| Crystal | Space group | Case | Method | ε_zz (z normal to the (110) plane) [%] |
|---|---|---|---|---|
| chalcopyrite AgAlTe2 | - | biaxially strained by +0.8% in the (110) plane | r²SCAN | -0.715 |
| Fe2CoPtNi2 | No. 99 | biaxially strained by -0.8% in the (110) plane | r²SCAN | 1.212 |
| Co2ZrGe2 | No. 139 | biaxially strained by -1.6% in the (110) plane | r²SCAN | 1.180 |
| β-Sn | No. 141 | biaxially strained by -1% in the (110) plane | r²SCAN | 0.714 |
| Ta3Nb4 | No. 139 | biaxially strained by -0.75% in the (110) plane | r²SCAN | 0.854 |
| HfTi3Mo2Pt2 | No. 107 | biaxially strained by -1.2% in the (110) plane | r²SCAN | 1.296 |
| ZrIr2Zn | No. 123 | biaxially strained by -1.5% in the (110) plane | r²SCAN | 1.260 |
| RuO2 | No. 136 | biaxially strained by +1% in the (110) plane | r²SCAN | -0.479 |
| PdNiGe | P4/nmm | +1.5% biaxial strain in the (110) plane | r²SCAN | -1.229 |
| MgRh2NiC | No. 123 | biaxially strained by -1.6% in the (110) plane | r²SCAN | 1.368 |
| YNi2Si2 | No. 139 | biaxially strained by -2% in the (110) plane | r²SCAN | 2.063 |
| AlN | No. 136 | biaxially strained by +1% in the (110) plane | r²SCAN | -0.567 |
| BaIn2Ga2 | I4/mmm | +2.4% biaxial strain in the (110) plane | r²SCAN | -1.409 |
| V2Mn | No. 139 | biaxially strained by -1% in the (110) plane | r²SCAN | 0.915 |
| PdNi2Ga | No. 123 | biaxially strained by +0.8% in the (110) plane | r²SCAN | -0.605 |
| beta-cristobalite SiO2 | No. 122 | biaxially strained by +1.5% in the (110) plane | HSE06 | -0.322 |
| Cu2Sb-type MnAlGe | - | biaxially strained by -1% in the (110) plane | r²SCAN | 0.441 |
| BeO | No. 136 | biaxially strained by +4.5% in the (110) plane | r²SCAN | -2.186 |
| ScGa2AlN4 | P-4m2 | -2% biaxial strain in the (110) plane | r²SCAN | 2.285 |
| chalcopyrite CdGeP2 | I-42d | -1% biaxial strain in the (110) plane | HSE06 | 0.700 |
| Si7C | P-4m2 | -1.6% biaxial strain in the (110) plane | r²SCAN | 1.149 |
| HfSiO4 | No. 141 | biaxially strained by +2% in the (110) plane | HSE06 | -2.296 |
| B3N2P | No. 119 | biaxially strained by +1.5% in the (110) plane | r²SCAN | -0.649 |
| BaScGeF | P4/nmm | -1% biaxial strain in the (110) plane | r²SCAN | 0.634 |
| Ta2Si | I4/mcm | -2.4% biaxial strain in the (110) plane | r²SCAN | 1.736 |
| τ-MnAl | No. 123 | biaxially strained by -1.6% in the (110) plane | r²SCAN | 1.228 |
| ScAl5N6 | No. 115 | biaxially strained by +1.6% in the (110) plane | r²SCAN | -1.895 |
| MnFe2Co3 | No. 123 | biaxially strained by +2.4% in the (110) plane | r²SCAN | -1.403 |
| NaCuC2 | No. 123 | biaxially strained by +1% in the (110) plane | r²SCAN | -0.354 |
| Bi2O2Se | No. 139 | biaxially strained by +3% in the (110) plane | PBEsol | -1.647 |
| In2Al2PAs3 | No. 115 | biaxially strained by +1% in the (110) plane | HSE06 | -1.012 |
| B2NP | No. 115 | biaxially strained by +2.4% in the (110) plane | r²SCAN | -1.012 |